DFT results

Formula & Symmetry & Case & Functional & Remark & Relaxation volume (charge +1, Fermi level at the valence band top) [Å³] & Relaxation volume (charge +1, Fermi level at the conduction band bottom) [Å³] \\
\hline
IGZO & P2/m, No. 10 & interstitial Ag atom (Ag_i), cation-ordered structure, lowest-energy configuration along the migration path & DD-r2SCAN & a rival form or path lies close; not checked against measurements & 22.3 & 25.9 \\